- Ti₂NbSb (titanium niobium antimonide) in P4₂/mmc, tetragonal: r²SCAN largest atomic moment 0.59 μB, magnetisation 0.28 T, size of the spin polarisation at Fermi level 29 %, lead of parallel spins over the best other order 10 meV per magnetic atom
- Li-La-Y compound LiLa₄Y in P6₃/mmc, hexagonal: r²SCAN largest atomic moment 0.48 μB, magnetisation 0.00 T, size of the spin polarisation at Fermi level 0.0 %, lead of parallel spins over the best other order -121.2 meV per magnetic atom